Computed values

AgCr2Te4 [Fd-3m] by r2SCAN+rVV10 => reflectance (λ = 450 nm) 35 %, reflectance (λ = 550 nm) 33 %, reflectance (λ = 633 nm) 32 %, reflectance (λ = 650 nm) 32 %
ZrTaMn2Ir2Al2 [P-4m2] by r²SCAN => magnetic moment per atom 0.00 Bohr magnetons per atom
RbCON4H [P-1] by r²SCAN => mean atoms-in-molecules (AIM) charge on Rb 0.90 e, mean atoms-in-molecules (AIM) charge on C 1.86 e, mean atoms-in-molecules (AIM) charge on O -1.32 e, mean atoms-in-molecules (AIM) charge on N -0.50 e, mean atoms-in-molecules (AIM) charge on H 0.54 e
Cu7Zn2Al2 [Imm2] by r²SCAN => average volume per atom 12.8 A^3/atom
La3Rh2Al4 [C2/m] by r²SCAN => reflectance (λ = 450 nm) 50 %, reflectance (λ = 550 nm) 54 %, reflectance (λ = 633 nm) 57 %, reflectance (λ = 650 nm) 58 %
Pt7GaGe2Bi2 [I4/mmm] by r²SCAN => distance between the nearest platinum and germanium atoms 2.43 Å, distance between the nearest platinum and gallium atoms 2.77 Å, distance between the nearest platinum and bismuth atoms 2.81 Å
TlNiSO4 [P21/m] by r2SCAN+U => distance between the nearest sulfur and oxygen atoms 1.46 Å, distance between the nearest nickel and oxygen atoms 2.00 Å, distance between the nearest thallium and nickel atoms 2.76 Å
VF3 [P21/c] by r2SCAN+U => mh* (∥ b) 5.8 m₀, hole eff. mass (19° from a) 8.4 m₀, hole effective mass at 19° from the normal to the ab plane 26 m₀